Simulation summary

RPBE at r2SCAN's lattice gives beryllium substituting for indium adjacent to a phosphorus vacancy in cubic indium monophosphide (F4̄3m, cubic) (trigonal C_3v center, charge q = +2) (remark: the defect has a further local mode, which wasn't calculated; further local modes may be missing) a mean distance from Be to 3 P neighbours (for the defect's Be, 64-site cell, one k-point) of 2.147 Å.